Calculated properties

When the gas-phase oxidative addition MoHCp(CO)2 + H2 → MoH3Cp(CO)2 is calculated with PBE0-D3(BJ)//ωB97X-D3(BJ) (remark: the same calculation in ωB97M-V missed its lab check on activation energies), the transition-state enthalpy at 298 K (relative to the separated reactants, singlet path, step 2 of 2) is -119.5 kJ/mol.
We ran ωB97M-V//ωB97X-D3(BJ) on gas-phase ligand exchange between ReF<sub>6</sub> and TiCl<sub>4</sub> to form ReClF<sub>5</sub> and TiCl<sub>3</sub>F (remark: not checked against measurements; strong spin-orbit coupling is left out) and found that its transition-state enthalpy at 298 K (relative to the separated reactants, doublet path, step 1 of 2) is 55.3 kJ/mol.